DFT results

- bare (001) surface of C54-TiSi2, surface Ti atom (bonded to 8 Si, and to N of the adsorbate; 0.1 Å above the adsorbate-free surface's top heavy atom; one of 2 alike) beside reacted TiCp(NMe2)3 (split into C6H18N3Ti (on Si and Ti) and C5H5 (on Ti)), θ = 0.64 nm⁻²: r2SCAN+rVV10 (remark: the thin slab distorts; the surface is metastable, as it has a lower form; other products may be lower) minimum bond distance r_min(Ti–Si) 2.64 Å, largest bonded Ti–Si distance 2.91 Å, length of the Ti-N bond to the adsorbed species 2.13 Å